Simulation summary

* SmAl2C2 (Pnma): r2SCAN bulk modulus 149 GPa
* Zr2Ru4SnGe (P4/mmm): r2SCAN+rVV10 bulk modulus 221 GPa
* Nb5Se4 (I4/m): r2SCAN bulk modulus 122 GPa
* MoReAl2Si2 (P4mm): r2SCAN bulk modulus 202 GPa
* thorium tellurite (Th(TeO3)2) (P21/c): r2SCAN+rVV10 bulk modulus 46 GPa
* TlNbI6 (R3): r2SCAN+rVV10 bulk modulus 12 GPa
* AuBe2 (Fd-3m): r2SCAN bulk modulus 160 GPa
* Sc4Ir8Al3Si (Pm-3m): r2SCAN bulk modulus 217 GPa